{"formula": "TlSr2MnMoReO12", "sg": "C2/c", "xc": "DFT-r2SCAN", "max. atomic moment [μB]": 0.76, "magnetisation μ0M [T]": 0.00, "energy of the lowest non-ferromagnetic order relative to the ferromagnetic state [meV per magnetic atom]": -4}
{"formula": "Ce4CuO9", "sg": "Fmmm", "xc": "DFT-r2SCAN", "max. atomic moment [μB]": 0.56, "magnetisation μ0M [T]": 0.00, "energy of the lowest non-ferromagnetic order relative to the ferromagnetic state [meV per magnetic atom]": -11}
{"formula": "double perovskite Ca2ScOsO6", "xc": "DFT-r2SCAN", "max. atomic moment [μB]": 1.35, "magnetisation μ0M [T]": 0.00, "energy of the lowest non-ferromagnetic order relative to the ferromagnetic state [meV per magnetic atom]": -50}
{"formula": "FeCo2Pd3", "sg": "Cmmm", "xc": "DFT-r2SCAN", "max. atomic moment [μB]": 3.36, "magnetisation μ0M [T]": 1.20, "absolute DOS spin polarization at EF [%]": 58, "energy of the lowest non-ferromagnetic order relative to the ferromagnetic state [meV per magnetic atom]": 74}